Simulation summary

## H atom transfer from adsorbed CH3CH to the Si-terminated TaSi2(10-12) surface, leaving CH3C*
harmonic transition-state theory on optB88-vdW//rev-vdW-DF2 results
remark: the same calculation in rev-vdW-DF2 missed its lab check on barriers
base-10 logarithm of the forward reaction rate constant in s⁻¹ at 200 °C: 8.8
base-10 logarithm of the forward reaction rate constant in s⁻¹ at 300 °C: 9.6
base-10 logarithm of the forward reaction rate constant in s⁻¹ at 400 °C: 10.1
common logarithm of the rate constant of the back reaction in s⁻¹ per site, at 300 °C and unit coverages: 7.2

## conversion of hexafluoroacetylacetonate and N2H4 to hexafluoroacetylacetone (enol) and NH2NH on rhodium (111) (all species adsorbed), Hhfac: hexafluoroacetylacetone (enol), hfac: hexafluoroacetylacetonate
harmonic transition-state theory on r2SCAN+rVV10//rev-vdW-DF2 results
remark: the same calculation in rev-vdW-DF2 missed its lab check on barriers; the saddle has no imaginary mode on a rigid slab; a lower minimum lies just before the saddle; the slab's lower magnetic state isn't used
log10 of the forward rate constant in site⁻¹ s⁻¹ at 200 °C and unit coverages: 13.0
log10 of the forward rate constant in site⁻¹ s⁻¹ at 300 °C and unit coverages: 12.7
log10 of the forward rate constant in site⁻¹ s⁻¹ at 400 °C and unit coverages: 12.5

## the reaction MoO(OH)Cl2* → MoO(OH)Cl* + Cl* on Mo/N-terminated β-Mo2N(001)
harmonic transition-state theory on r2SCAN+rVV10//rev-vdW-DF2 results
remark: the same calculation in rev-vdW-DF2 missed its lab check on barriers
base-10 logarithm of the forward reaction rate constant in s⁻¹ at 200 °C: 7.9
base-10 logarithm of the forward reaction rate constant in s⁻¹ at 300 °C: 8.8
base-10 logarithm of the forward reaction rate constant in s⁻¹ at 400 °C: 9.5
common logarithm of the rate constant of the back reaction in s⁻¹ per site, at 300 °C and unit coverages: 8.7

## the reaction Al(N(CH3)2)2I* → Al(N(CH3)2)I* + N(CH3)2* on Al-terminated γ-TiAl(110)
harmonic transition-state theory on optB88-vdW//rev-vdW-DF2 results
remark: the same calculation in rev-vdW-DF2 missed its lab check on barriers
base-10 logarithm of the forward reaction rate constant in s⁻¹ at 200 °C: 5.2
base-10 logarithm of the forward reaction rate constant in s⁻¹ at 300 °C: 6.6
base-10 logarithm of the forward reaction rate constant in s⁻¹ at 400 °C: 7.6
common logarithm of the rate constant of the back reaction in s⁻¹ per site, at 300 °C and unit coverages: 6.4
base-10 logarithm of the reactive sticking coefficient at 300 °C: 0.0

## elementary step CCCH2CH(O)CC* + * → CCCH2CHO* + C2* on W(110)
harmonic transition-state theory on optB88-vdW//rev-vdW-DF2 results
remark: the same calculation in rev-vdW-DF2 missed its lab check on barriers; the barrier may be too low, as DFT didn't follow the whole path
base-10 logarithm of the forward reaction rate constant in s⁻¹ at 200 °C: 7.2
base-10 logarithm of the forward reaction rate constant in s⁻¹ at 300 °C: 8.4
base-10 logarithm of the forward reaction rate constant in s⁻¹ at 400 °C: 9.2
common logarithm of the rate constant of the back reaction in s⁻¹ per site, at 300 °C and unit coverages: 5.1

## CHCHC* → CHC* + CH* on Co/Si-terminated CoSi(100) with 16.2 Si/nm² preadsorbed, slab cell with a surface area of 1.17 nm²
harmonic transition-state theory on r2SCAN+rVV10//rev-vdW-DF2 results
remark: the same calculation in rev-vdW-DF2 missed its lab check on clean surfaces' barriers; the surface itself rearranges; the layer rearranges into a lower form than its reference; the layer is metastable; only an estimate, as no saddle converged; the slab's lower magnetic state isn't used
base-10 logarithm of the forward reaction rate constant in s⁻¹ at 200 °C: -2.6
base-10 logarithm of the forward reaction rate constant in s⁻¹ at 300 °C: 0.2
base-10 logarithm of the forward reaction rate constant in s⁻¹ at 400 °C: 2.1
common logarithm of the rate constant of the back reaction in s⁻¹ per site, at 300 °C and unit coverages: -7.7

## transfer of one hydrogen atom from N2H4* to the surface, leaving NH2NH*, on Ru(0001) initially covered with 1.9 EtCp groups/nm², slab cell with a surface area of 1.59 nm²
harmonic transition-state theory on r2SCAN+rVV10//rev-vdW-DF2 results
remark: the same calculation in rev-vdW-DF2 missed its lab check on clean surfaces' barriers
base-10 logarithm of the forward reaction rate constant in s⁻¹ at 200 °C: 6.7
base-10 logarithm of the forward reaction rate constant in s⁻¹ at 300 °C: 7.8
base-10 logarithm of the forward reaction rate constant in s⁻¹ at 400 °C: 8.7
common logarithm of the rate constant of the back reaction in s⁻¹ per site, at 300 °C and unit coverages: -1.7

## SiH2F2(ads) → SiH2F(ads) + F(ads) on Si-terminated RhSi(011) (MnP type, axes b < a < c)
harmonic transition-state theory on r2SCAN+rVV10//rev-vdW-DF2 results
remark: the same calculation in rev-vdW-DF2 missed its lab check on barriers; further bonds break past the saddle
base-10 logarithm of the forward reaction rate constant in s⁻¹ at 200 °C: 8.9
base-10 logarithm of the forward reaction rate constant in s⁻¹ at 300 °C: 9.5
base-10 logarithm of the forward reaction rate constant in s⁻¹ at 400 °C: 10.0
common logarithm of the rate constant of the back reaction in s⁻¹ per site, at 300 °C and unit coverages: 1.2
base-10 logarithm of the reactive sticking coefficient at 300 °C: -1.0

## the reaction MoF6* + SiH3* → MoF5* + SiH3F* on Si-terminated hexagonal MoSi2(10-11)
harmonic transition-state theory on RPBE//rev-vdW-DF2 results
remark: the surface itself rearranges; only an estimate, as no saddle converged; further bonds break past the saddle
log10 of the forward rate constant in site⁻¹ s⁻¹ at 200 °C and unit coverages: -6.6
log10 of the forward rate constant in site⁻¹ s⁻¹ at 300 °C and unit coverages: -3.2
log10 of the forward rate constant in site⁻¹ s⁻¹ at 400 °C and unit coverages: -0.9
common logarithm of the rate constant of the back reaction in s⁻¹ per site, at 300 °C and unit coverages: -4.1

## I–Si bond cleavage in adsorbed SiI, leaving I* and Si*, on tetragonal WSi2(112) with Si termination
harmonic transition-state theory on rev-vdW-DF2 results
remark: this method missed its lab check on barriers
base-10 logarithm of the forward reaction rate constant in s⁻¹ at 200 °C: 11.9
base-10 logarithm of the forward reaction rate constant in s⁻¹ at 300 °C: 11.9
base-10 logarithm of the forward reaction rate constant in s⁻¹ at 400 °C: 12.0
common logarithm of the rate constant of the back reaction in s⁻¹ per site, at 300 °C and unit coverages: 6.8

## reaction Al(dmap)Cl* → Al(dmap)* + Cl* on Al-terminated θ-CuAl2(001), dmap: 1-dimethylamino-2-propoxide
harmonic transition-state theory on r2SCAN+rVV10//rev-vdW-DF2 results
remark: the same calculation in rev-vdW-DF2 missed its lab check on barriers; the surface itself rearranges; an earlier saddle may be higher
base-10 logarithm of the forward reaction rate constant in s⁻¹ at 200 °C: 6.2
base-10 logarithm of the forward reaction rate constant in s⁻¹ at 300 °C: 7.3
base-10 logarithm of the forward reaction rate constant in s⁻¹ at 400 °C: 8.0
common logarithm of the rate constant of the back reaction in s⁻¹ per site, at 300 °C and unit coverages: 10.5

## the reaction CH3CH2CH2CH2* → CH3CH2CH2CH* + H* on Ir(211)
harmonic transition-state theory on r2SCAN+rVV10//rev-vdW-DF2 results
remark: the same calculation in rev-vdW-DF2 missed its lab check on barriers
base-10 logarithm of the forward reaction rate constant in s⁻¹ at 200 °C: 13.0
base-10 logarithm of the forward reaction rate constant in s⁻¹ at 300 °C: 13.1
base-10 logarithm of the forward reaction rate constant in s⁻¹ at 400 °C: 13.1
common logarithm of the rate constant of the back reaction in s⁻¹ per site, at 300 °C and unit coverages: 7.0

## the reaction CH3N(C)CH2CNCH2* + O* → CH3N(C)CH2CNCH* + OH* on Ni(111)
harmonic transition-state theory on optB88-vdW//rev-vdW-DF2 results
remark: the same calculation in rev-vdW-DF2 missed its lab check on barriers
log10 of the forward rate constant in site⁻¹ s⁻¹ at 200 °C and unit coverages: -1.0
log10 of the forward rate constant in site⁻¹ s⁻¹ at 300 °C and unit coverages: 1.5
log10 of the forward rate constant in site⁻¹ s⁻¹ at 400 °C and unit coverages: 3.3
common logarithm of the rate constant of the back reaction in s⁻¹ per site, at 300 °C and unit coverages: 2.1

## reaction MoCl4* + Al* → MoCl3* + AlCl* on the Mo(110) surface
harmonic transition-state theory on rev-vdW-DF2 results
remark: this method missed its lab check on barriers; the saddle is only one stage's, and another may be higher; DFT didn't follow the whole path
log10 of the forward rate constant in site⁻¹ s⁻¹ at 200 °C and unit coverages: 7.2
log10 of the forward rate constant in site⁻¹ s⁻¹ at 300 °C and unit coverages: 8.2
log10 of the forward rate constant in site⁻¹ s⁻¹ at 400 °C and unit coverages: 8.9
common logarithm of the rate constant of the back reaction in s⁻¹ per site, at 300 °C and unit coverages: 12.5

## fragmentation CH2NC(a) → CH2(a) + CN(a) on (10-11)-oriented ε-TaN with nitrogen termination
harmonic transition-state theory on RPBE//rev-vdW-DF2 results
base-10 logarithm of the forward reaction rate constant in s⁻¹ at 200 °C: 3.3
base-10 logarithm of the forward reaction rate constant in s⁻¹ at 300 °C: 5.1
base-10 logarithm of the forward reaction rate constant in s⁻¹ at 400 °C: 6.3
common logarithm of the rate constant of the back reaction in s⁻¹ per site, at 300 °C and unit coverages: -3.4

## CH2CH* → CH2* + CH* on the Si-terminated ZrSi2(021) surface (c < a < b)
harmonic transition-state theory on optB88-vdW//rev-vdW-DF2 results
remark: the same calculation in rev-vdW-DF2 missed its lab check on barriers
base-10 logarithm of the forward reaction rate constant in s⁻¹ at 200 °C: 3.5
base-10 logarithm of the forward reaction rate constant in s⁻¹ at 300 °C: 5.2
base-10 logarithm of the forward reaction rate constant in s⁻¹ at 400 °C: 6.3
common logarithm of the rate constant of the back reaction in s⁻¹ per site, at 300 °C and unit coverages: 3.1